DFT results

r²SCAN+U predicts that an ordered K₀.₅Li₀.₅FeSi₂O₆(001) slab (space group C2/m, No. 12) (another cut) (remark: may be polar) has a surface energy of 1.9 J/m².